Computed values

| compound | symmetry | system | theory | remark | result |
|---|---|---|---|---|---|
| Ni1 Rh4 | No. 139 | - | MACE-MPA-0 (machine-learned potential) | - | volume 13.6 Å³/atom |
| C1 P1 Sn2 Ti4 | No. 164 | (1+1) SL | PET-OMat-S (machine-learned potential) | - | volume 16.5 Å³/atom |
| Ca1 Cs2 Mg1 Sb2 | No. 115 | - | DFT (r2SCAN) | - | formation energy -0.87 eV/atom |
| Cd2 Ge1 N4 Si1 | No. 17 | (2+2) SL | LAK | doubtful | hole mass (harmonic mean over directions) 3.147 m_e |
| Sr2Zn2In4SnPb | P4mm | 1 + 1 superlattice | DFT-PBEsol | - | bulk modulus 44 GPa |
| B1 C1 Si2 Zr6 | No. 38 | (2+2) SL | DFT-PBEsol | - | formation energy -0.77 eV/atom |
| Ir2 Pb1 Sn1 | No. 187 | - | LDA (VWN) | - | density of states within about 0.4 eV of the Fermi level 0.500 states/eV per atom |
| C3 Nb2 Ta2 | No. 166 | (2+2) SL | DFT (LDA) | - | density of states within about 0.4 eV of the Fermi level 0.328 states/eV per atom |